First-principles data

We ran PBEsol ΔSCF on r2SCAN+rVV10 geometries on an O atom (bonded to 2 O) of intact adsorbed O3 on bare GaAs(110) (coverage 0.74 per nm²) (remark: not checked against measurements; at best metastable, as a reacted form is lower; a bond of the surface opens; less sure, as electrons probably drifted into a level that the hole pulls down) and found that its core-level O 1s binding-energy shift (relative to O bonded to 2 O in gaseous O3) is -9.04 eV.

We ran r2SCAN ΔSCF on HSE06 geometries on an O atom (bonded to 2 Si at 1.62 to 1.63 Å with an angle of 168°; 2.2 Å from the defect's centre; 3.1 Å into the amorphous SiO2 from the interface) at an O vacancy (charge 0; 1.0 Å into the amorphous SiO2 from the interface) in a stack of SiO2/Si(111) stack (remark: atoms' shifts narrowly missed their lab check; one small model of the interface) and found that its core-level O 1s binding-energy shift (relative to the same atom without the defect) is -0.23 eV.

We ran HSE06 ΔSCF on r2SCAN geometries on O on As's site next to O on As's site in zinc-blende AlAs (F-43m) (charge +2, atom: O with 3 Al at 1.89 to 1.93 Å, part of the defect) (remark: such values missed their lab check; one k-point can split like atoms by about 0.3 eV) and found that its core-level O 1s binding-energy shift (relative to O on As's site at charge +1) is 0.26 eV.

When an O atom (neighbours Ga at 2.01 Å (which has 5 O), In at 2.12 Å (5 O), In at 2.16 Å (5 O), In at 2.32 Å (5 O); 2.4 Å from the defect) at an O vacancy (charge +2; the missing O was bonded to 1 In and 2 Ga; nearest metals Ga at 1.9 Å, Ga at 2.1 Å, In at 2.4 Å, In at 3.4 Å and In at 3.6 Å) in indium gallium oxide (amorphous, 1 In per 1 Ga) is calculated with HSE06 ΔSCF on r2SCAN geometries (remark: not checked against measurements; a learned potential made the glass; without the cell's charged background, about 0.2 eV higher per unit of positive charge), the core-level O 1s binding-energy shift (relative to its element's mean in the defect-free film) is 0.80 eV.

When the Ta(Zr)–Cl(O) complex in baddeleyite (zirconia) (charge -2, on the O site with 3 Zr at 2.05 to 2.16 Å, atom: O with 3 Zr at 2.04 to 2.34 Å and 1 Ta at 2.18 Å, 2.2 Å from the defect) is calculated with HSE06 ΔSCF on r2SCAN geometries (remark: such values missed their lab check), the core-level O 1s binding-energy shift (relative to the same site in the perfect crystal) is -0.80 eV and the core-level O 1s binding-energy shift (relative to the mean over O's sites in the perfect crystal) is -0.55 eV.

When an O atom (in OH; bonded to H, and to 3 Ti of the surface) of the adsorbed product of the step H2O → OH* + H* (H2O dissociates at a bond to H) on bare (0001)-oriented titanium surface (coverage 0.84 per nm²) is calculated with RPBE ΔSCF on r2SCAN+rVV10 geometries (remark: not checked against measurements; the product may have lower forms), the core-level O 1s binding-energy shift (relative to O bonded to 2 H in gaseous H2O, after adding the adsorbate-free surface's work function) is -2.88 eV.

When Ti on Hf's site next to interstitial N in monoclinic HfO2 (P21/c) (charge +3, atom: O with 1 N at 1.44 Å and 3 Hf at 2.32 to 2.34 Å, 1.4 Å from the defect) is calculated with PBEsol ΔSCF on r2SCAN geometries (remark: such values missed their lab check), the core-level O 1s binding-energy shift (relative to the same site in the perfect crystal) is 2.57 eV and the core-level O 1s binding-energy shift (relative to the mean over O's sites in the perfect crystal) is 2.81 eV.

We ran HSE06 ΔSCF on r2SCAN geometries on the V(Hf)–P(Si) complex in zircon-type hafnium silicate (charge -3, atom: O with 1 Si at 1.58 Å and 1 Hf at 2.05 Å, 2.2 Å from the defect) (remark: such values missed their lab check) and found that its core-level O 1s binding-energy shift (relative to the perfect crystal) is -2.20 eV.